DFT results

We ran r2SCAN+rVV10 on (1,3-cyclohexadiene)(methylcyclopentadienyl)iridium adsorbed on a full inhibitor layer of (dimethylamino)trimethylsilane (bound by SiMe3(NMe2) + H* → SiC3H9* + C2H7N; 2.8 per nm²) on amorphous SiO2 with 4.1 OH/nm² (1.45 nm² of surface per supercell) (remark: one patch of a glass that a learned potential made; the slab has a lower form) and found that its shortest hydrogen–oxygen distance, from the molecule to the surface is 2.43 Å, its Ir height of the precursor above the pristine layer's top heavy atom is 1.5 Å and its net Bader charge of the adsorbed molecule is 0.00 e. We ran r2SCAN+rVV10 on bis(ethylcyclopentadienyl)ruthenium adsorbed on a full inhibitor layer of aniline (bound by aniline + OH* → C6H6N* + H2O; 2.7 per nm²) on a-MoO3 surface (4.1 OH nm⁻²) representing the native oxide of molybdenum (1.46 nm² of surface per supercell) (remark: one patch of a glass that a learned potential made) and found that its shortest hydrogen–oxygen distance, from the molecule to the surface is 2.43 Å, its Ru height of the precursor above the pristine layer's top heavy atom is -1.2 Å and its net Bader charge of the adsorbed molecule is 0.08 e.